Calculated properties

Q: What does B2GP-PLYP-D3(BJ)//ωB97X-D3(BJ) give for the gas-phase dissociative electron attachment e⁻ + VO(OEt)3 → VO(OEt)2⁻ + OEt (remark: not checked against measurements; a structure keeps a stray imaginary mode)?
A: The thermochemical reaction threshold ΔE(0 K) is 3.24 eV.

Task: estimate the ωB97M-V//ωB97X-D3(BJ) result for the gas-phase ion-pair formation e⁻ + NEtMe2 → NMe2⁺ (rearranged) + C2H5⁻ + e⁻ (parent molecule: ethyldimethylamine) (remark: not checked against measurements).
Answer: thermochemical reaction threshold ΔE(0 K) 9.25 eV

Q: What does PBE0-D3(BJ)//ωB97X-D3(BJ) give for the gas-phase dissociative ionization e⁻ + Cr(CO)5(CNMe) → Cr(CO)5⁺ + CNMe + 2 e⁻ (CNMe: methyl isocyanide) (remark: the double hybrid and the other functionals disagree; a ground state's spin is unsure)?
A: The thermochemical reaction threshold ΔE(0 K) is 10.02 eV.

Q: What does ωB97M-V//ωB97X-D3(BJ) give for the gas-phase dissociative ionization e⁻ + NbCl4(OtBu) → NbCl4 + OtBu⁺ (rearranged) + 2 e⁻ (remark: not checked against measurements)?
A: The thermochemical reaction threshold ΔE(0 K) is 9.17 eV.

Q: What does CCSD(T)//ωB97X-D3(BJ) give for the Sb(CF3)⁻ + CF3 channel of dissociative attachment to Sb(CF3)2 in the gas phase (remark: not checked against measurements)?
A: The thermochemical reaction threshold ΔE(0 K) is 0.30 eV.

Task: estimate the B2GP-PLYP-D3(BJ)//ωB97X-D3(BJ) result for the gas-phase ion-pair formation e⁻ + Se(SMe)2 → Se(SMe)⁻ + SMe⁺ (rearranged) + e⁻ (remark: not checked against measurements).
Answer: thermochemical reaction threshold ΔE(0 K) 8.22 eV

Q: What does r2SCAN-D4//ωB97X-D3(BJ) give for the gas-phase dissociative ionization e⁻ + BH(NMe2)2 → BH(NMe2) + NMe2⁺ (rearranged) + 2 e⁻ (remark: not checked against measurements)?
A: The thermochemical reaction threshold ΔE(0 K) is 10.41 eV.

Task: estimate the r2SCAN-D4//ωB97X-D3(BJ) result for the Mn(CO)3⁻ + NH2 channel of dissociative attachment to Mn(NH2)(CO)3 in the gas phase (remark: not checked against measurements; the double hybrid and the other functionals disagree; a ground state's spin is unsure).
Answer: thermochemical reaction threshold ΔE(0 K) 1.76 eV

Q: What does CCSD(T)//ωB97X-D3(BJ) give for the gas-phase dissociative ionization e⁻ + ZnEt2(AsH3) → ZnEt(AsH3)⁺ + C2H5 + 2 e⁻ (remark: not checked against measurements)?
A: The thermochemical reaction threshold ΔE(0 K) is 8.33 eV.

Q: What does CCSD(T)//ωB97X-D3(BJ) give for the gas-phase ion-pair formation e⁻ + SbH(tBu)2 → SbH(tBu)⁻ + tBu⁺ + e⁻ (remark: not checked against measurements)?
A: The thermochemical reaction threshold ΔE(0 K) is 7.62 eV.

Task: estimate the r2SCAN-D4//ωB97X-D3(BJ) result for the gas-phase ion-pair formation e⁻ + LaCl2(NHtBu) → LaCl2⁻ + NHtBu⁺ (rearranged) + e⁻ (remark: not checked against measurements).
Answer: thermochemical reaction threshold ΔE(0 K) 7.62 eV

Q: What does B2GP-PLYP-D3(BJ)//ωB97X-D3(BJ) give for the gas-phase dissociative electron attachment e⁻ + ScH(OiPr)2 → Sc(OiPr)2⁻ + H (remark: not checked against measurements)?
A: The thermochemical reaction threshold ΔE(0 K) is 2.36 eV.